r²SCAN gives In substituting for Ni in CsCl-type MnNi (site fraction 1/16) (remark: doubtful) a total spin magnetic moment of the cell of 76.08 μB. HSE gives the ordered SnS₀.₂Se₀.₈ (1 0 0) surface (I4/mmm, No. 139) (film thickness 8.4 Å) a theoretical minimum direct band gap of 1.352 eV. GGA-PBEsol predicts that Ga substituting for Sn in SnMn₂CaO₆ (R3, No. 146) (site fraction 1/4) has an energy of substitution of -0.62 eV. rVV10 gives a neutral Te monovacancy (next to 1 Mo and 2 Ta) in Mo₃TaSe₆Te₂ (Cm, No. 8) (24 atoms/cell) (remark: doubtful: the average over energy may be far from the value at the Fermi level itself, and can even change the other way) a density of states within about 0.4 eV of the Fermi energy of 0.228 states/eV per atom. DFT-LDA predicts that a neutral B vacancy (site 2 of 5) in InB5P3As3 (Cm) (36-atom cell) has a density of states within about 0.4 eV of the Fermi energy of 0.102 states/eV per atom. r²SCAN predicts that TiCuCsSe₃ (P2₁/m, No. 11) has a calculated density of 5.102 g/cm3, a mean NN distance of 2.653 Å, a cell length a of 9.161 Å, a unit-cell parameter b of 3.822 Å, a c of 10.02 Å and a conventional-cell β of 116.8 degrees. MACE-MPA-0 (machine-learned potential) gives B substituting for O in MgZr3O (Pm-3m) (1 in 8) an energy of substitution of 4.96 eV. DFT-LDA predicts that the LiNaTe (0 1 0) surface (Pnma, No. 62) (film thickness 9.1 Å) has an ionization potential (IP) of 4.73 eV. PET-OMat-S (machine-learned potential) predicts that the (001) surface of Y2ZnSn (P21/m) (7.9 Å film) has a γ_surf of 1.03 J/m^2. r²SCAN gives the (110) surface of Hf2MoPd (Fm-3m) (11.5 Å film) a density of states within about 0.2 eV of the Fermi energy of 0.704 states/eV per atom. r²SCAN gives the NiAs-type niobium monosulfide (11-20) surface (film thickness 9.8 Å) a γ_surf of 1.13 J/m^2. r²SCAN gives the (100) surface of Ag5Cu4 (Fmm2) (7.8 Å film) a mean NN distance of 2.570 Å, a geometric slab thickness excluding atomic radii of 6.028 Å and a shortest interatomic distance of 2.442 Å.